DFT results

- trigonal (SeCl3)(SeO3Cl) [P3, no. 143]: r2SCAN+D4 volume per atom 26.6 Å³ per atom
- Ge3SbTe2 [R3m]: r2SCAN+D4 volume per atom 28.0 Å³ per atom